Simulation summary

DFT (r2SCAN) run on LiAl2Ti2NbO10 in No. 38, (100) surface plane finished: specific surface energy = 1.05 J/m2
isotropic Eliashberg theory in r²SCAN run on NdSb2 in No. 64 finished: isotropic Eliashberg T_c (r2SCAN) = 0.0 K
DD-r²SCANH run on LiMgAlF6 in No. 149 finished: bandgap difference (lowest direct − fundamental, DD-r2SCANH) = 0.00 eV
hybrid DFT (HSE06) run on CsRbAl6Ge2Sb4 in No. 31 finished: computed smallest direct gap = 1.27 eV, computed electronic band gap E_g with SOC included = 1.22 eV, mass per unit volume = 4.35 g/cc, energy above the lowest-energy combination of other phases = 30 meV atom⁻¹
r²SCAN, from the Fermi surface run on Hg4Sn3 in R-3m finished: mean plasma frequency = 8.11 eV
DFT (r2SCAN) run on ZnBeS2 in No. 31, (100) surface plane finished: specific surface energy = 0.55 J/m2
DFT (r2SCAN) run on Mg5Hg2Ga in No. 140, (001) surface plane finished: WF = 3.85 eV
Boltzmann equation in r²SCAN+U+rVV10 run on VF4 in P21/c finished: relative contribution of phonon coherences to the lattice thermal conductivity at 300 K (BTE, r2SCAN+U) = 17.88 %, mean phonon linewidth normalized by frequency (Γ/ω) at T = 300 K in r2SCAN+U with dispersion corrections = 5.2 %